## gas-phase ligand exchange Si(CH3)3(N(CH3)2) + Si2H6 → SiH(CH3)3 + CH3N(CH3)SiH2SiH3
ωB97X-D3(BJ) results
ΔS_rxn at 298 K and 1 bar: 14.1 J/(mol K)
ZPE correction to ΔH_rxn: 2.5 kJ mol⁻¹

## gas-phase abstraction Pt(CH3)3Cp + H → Pt(CH2)(CH3)2Cp + H2
ωB97X-D3(BJ) results
ΔS_rxn at 298 K and 1 bar: 17.5 J/(mol K)
ZPE correction to ΔH_rxn: -10.5 kJ mol⁻¹

## gas-phase abstraction Ru(EtCp)2 + H → Ru(cyclo[C(CHCH3)CHCHCHCH])(EtCp) + H2
ωB97X-D3(BJ) results
ΔS_rxn at 298 K and 1 bar: 34.6 J/(mol K)
ZPE correction to ΔH_rxn: -11.8 kJ mol⁻¹

## gas-phase oxidative-addition pathway from RhCl(CO) + CH3OH to RhH(CH3O)Cl(CO)
ωB97X-D3(BJ) results
ΔS_rxn at 298 K and 1 bar: -163.4 J/(mol K)
ZPE correction to ΔH_rxn: -4.0 kJ mol⁻¹

## the gas-phase abstraction SiCl4 + H → SiCl3 + HCl
ωB97X-D3(BJ) results
ΔS_rxn at 298 K and 1 bar: 60.8 J/(mol K)
ZPE correction to ΔH_rxn: 11.7 kJ mol⁻¹

## gas-phase insertion reaction of SiH2 with AlCl3 giving Al(SiH2Cl)Cl2
ωB97X-D3(BJ) results
ΔS_rxn at 298 K and 1 bar: -136.4 J/(mol K)
ZPE correction to ΔH_rxn: 15.6 kJ mol⁻¹

## gas-phase silylation Ru(C2H5)Cp(CO)2 + SiH4 → Ru(C2H5)(SiH3)(CO)2 + CpH
ωB97X-D3(BJ) (ωB97X-V for some structures) results
ΔS_rxn at 298 K and 1 bar: 45.9 J/(mol K)
ZPE correction to ΔH_rxn: 0.0 kJ mol⁻¹

## the gas-phase protolysis ZnCl2 + H2O2 → Zn(OOH)Cl + HCl
ωB97X-D3(BJ) results
ΔS_rxn at 298 K and 1 bar: 12.0 J/(mol K)
ZPE correction to ΔH_rxn: -11.8 kJ mol⁻¹

## gas-phase proton-transfer reaction ZrCl4 + HCOOH → Zr(HCOO)Cl3 + HCl
ωB97X-D3(BJ) results
ΔS_rxn at 298 K and 1 bar: -7.8 J/(mol K)
ZPE correction to ΔH_rxn: -11.8 kJ mol⁻¹

## gas-phase proton-transfer reaction ScBr3 + HCOOH → Sc(HCOO)Br2 + HBr
ωB97X-D3(BJ) results
ΔS_rxn at 298 K and 1 bar: -21.9 J/(mol K)
ZPE correction to ΔH_rxn: -11.9 kJ mol⁻¹

## gas-phase reaction Si(CH3)3(OCH3) + cyclo[OSiH2OSiH2OSiH2OSiH2] → Si(CH3)3(OSiH2OSiH2OSiH2OSiH2OCH3), second reactant: a molecular model of a siloxane ring of four Si; surface modeled: silica
ωB97X-D3(BJ) results
ΔS_rxn at 298 K and 1 bar: -176.4 J/(mol K)
ZPE correction to ΔH_rxn: 5.1 kJ mol⁻¹

## reaction MoI4(g) + SiH4(g) → Mo(SiH3)I3(g) + HI(g)
ωB97X-D3(BJ) results
ΔS_rxn at 298 K and 1 bar: 21.0 J/(mol K)
ZPE correction to ΔH_rxn: -3.8 kJ mol⁻¹

## gas-phase insertion reaction of SiH2 with SiH2I2 giving SiH3SiHI2
ωB97X-D3(BJ) results
ΔS_rxn at 298 K and 1 bar: -145.3 J/(mol K)
ZPE correction to ΔH_rxn: 14.0 kJ mol⁻¹

## gas-phase proton-transfer reaction TaBr5 + HI → TaBr4I + HBr
ωB97X-D3(BJ) results
ΔS_rxn at 298 K and 1 bar: 7.6 J/(mol K)
ZPE correction to ΔH_rxn: 1.3 kJ mol⁻¹

## gas-phase oxidative-addition pathway from Ir(CH2CHCH2)(CO)2 + SiH2Cl2 to IrH(CH2CHCH2)(SiHCl2)(CO)2
ωB97X-D3(BJ) results
ΔS_rxn at 298 K and 1 bar: -173.7 J/(mol K)
ZPE correction to ΔH_rxn: 6.7 kJ mol⁻¹

## exchange reaction CuI(g) + BH3(g) → CuH(g) + BH2I(g)
ωB97X-D3(BJ) results
ΔS_rxn at 298 K and 1 bar: 6.2 J/(mol K)
ZPE correction to ΔH_rxn: -6.0 kJ mol⁻¹